First-principles data

We ran DFT (r2SCAN) on tetragonal SrAg2GeSe4(100) surface (space group I-4) and found that its surface formation energy is 0.30 J m-2.

When alpha-Nb2C(211) surface (space group Pnma) is calculated with DFT (r2SCAN), the surface formation energy is 2.93 J m-2.

When tetragonal ScNbN2(210) surface (space group P4/mmm) is calculated with r2SCAN+rVV10, the surface formation energy is 2.13 J m-2.

We ran DFT (r2SCAN) on trigonal CuZr4S8(0001) surface (space group P3m1) and found that its surface formation energy is 0.15 J m-2.

We ran DFT (r2SCAN) on hexagonal Ca10Si3O12(SO4)3F2(0001) surface (space group P-6) and found that its surface formation energy is 0.75 J m-2.

We ran r2SCAN+rVV10 on the (100) surface of Y3Pd4Al7 (space group C2/m) and found that its surface formation energy is 1.60 J m-2.

When the (11-1) surface of X2-Y2SiO5 (space group C2/c) is calculated with DFT (r2SCAN), the surface formation energy is 1.28 J m-2.

When the (103) surface of ZrGeO4 (space group I41/a) is calculated with r2SCAN+rVV10, the surface formation energy is 1.78 J m-2.

We ran DFT (r2SCAN) on NiAs-type AlAs(11-22) surface (space group P63/mmc) and found that its surface formation energy is 0.63 J m-2.

We ran DFT (r2SCAN) on orthorhombic V3SiN(130) surface (space group Cmcm) and found that its surface formation energy is 1.61 J m-2.

When orthorhombic ZrPtSi(013) surface (space group Pnma) is calculated with DFT (r2SCAN), the surface formation energy is 2.13 J m-2.

When orthorhombic Zr3Ni4Ge4(011) surface (space group Immm) (no spin) is calculated with DFT (r2SCAN), the surface formation energy is 1.90 J m-2.

We ran r2SCAN+rVV10 on cubic Ga8BiAs7(331) surface (space group F-43m) and found that its surface formation energy is 0.92 J m-2.

We ran DFT (r2SCAN) on tetragonal Nb4WSi3(112) surface (space group I4/mcm) and found that its surface formation energy is 2.56 J m-2.

We ran DFT (r2SCAN) on the (001) surface of Sr4Zr3TiO12 (space group P-1) and found that its surface formation energy is 1.22 J m-2.

We ran DFT (r2SCAN) on rhombohedral V4Ru5Zn(01-12) surface (space group R-3m) and found that its surface formation energy is 2.77 J m-2.